Calculations on HCl-modified hydroxylated α-quartz SiO2(0001), starting from 9.7 geminal silanols per nm² and adsorbing 0.7 HCl per nm² (1.44 nm² cell) with HSE06//r²SCAN+rVV10 yield a change in vacuum level on surface modification, aligned to the potential in the slab interior of 0.14 eV.

Calculations on an O vacancy (charge +1; the missing O was bonded to 1 In, 1 Ga and 1 Zn; nearest metals Ga at 1.9 Å, In at 2.1 Å, Zn at 2.7 Å, Zn at 2.8 Å and Zn at 3.4 Å) in low-density a-InGaZnO4 (ρ = 5.53 g/cm³) with HSE (remark: not checked against measurements; a learned potential made the glass; it may ionize in a larger cell) yield a relative energy referenced to the average of the two adjacent charge states (if positive, not stable at any Fermi level) of 0.33 eV.